Calculations on W replacing Zr in orthorhombic ordered Hf₀.₅Zr₀.₅O₂ (Cmmm, No. 65) with r2SCAN (remark: the spin is unsure) yield a μ_W in the PAW sphere at defect charge state q = -1 of 2.43 Bohr magnetons.
With r2SCAN, we obtain for interstitial W in rutile GeO2 (P42/mnm) (remark: the spin is unsure; a lower state may be missing; this charge state isn't settled) a μ_W in the PAW sphere at defect charge state q = +3 of 0.86 Bohr magnetons and a μ_W in the PAW sphere at defect charge state q = +2 of 1.66 Bohr magnetons.